DFT results

Crystal & Theory & Remark & Adsorption energy from the free atom, once it has entered or rearranged the surface [eV] \\
\hline
individual Rh adatom at the Cu(111) B-step with triangular microfacets & r2SCAN+rVV10 & this method missed its lab check on metal adatoms; one such structure, met by chance & -5.135 \\